DFT results

* InAl3P2Sb2 in Cm: GW (G0W0 from r2SCAN) calculated energy gap 1.67 eV
* monoclinic Zn$_{2}$Sn$_{3}$O$_{8}$ in C2/m: HISS calculated energy gap 4.51 eV
* cubic CdO in F-43m: TASK calculated energy gap 0.84 eV [observed: CdO (Fm-3m): optical gap 2.3 eV]
* orthorhombic BeZn$_{3}$S$_{2}$Se$_{2}$ in Cmm2, +1% biaxial strain in the (001) plane, other dimensions held: r²SCAN calculated energy gap 2.63 eV